r²SCAN shifted to the HSE06 gap gives CuPO3 in No. 148 a refractive index extrapolated to infinite wavelength of 1.65, an optical permittivity ε_opt of 2.72, a real refractive index (589 nm) of 1.68, an optical anisotropy Δn in the long-wavelength limit of 0.041, a birefringence at 589 nm of 0.043 and an Abbe number of 27.
r²SCAN predicts that LaZnTl in No. 194 has a La 5d orbital occupancy per atom of 2.2, a band center ε_5d − E_F of occupied La states of -1.95 eV, a La 4f orbital occupancy per atom of 0.1, a band center ε_4f − E_F of occupied La states of -1.32 eV, a Zn 3d orbital occupancy per atom of 10 and a band center ε_3d − E_F of occupied Zn states of -7.41 eV.
r²SCAN+rVV10 predicts that CsBiCl14 in No. 1 has a mean energy of the filled chlorine 3p states measured from the valence band edge of -2.10 eV.
r²SCAN gives V3GaC in No. 63 a C 2p orbital occupancy per atom of 3.3 and a band center ε_2p − E_F of occupied C states of -4.52 eV.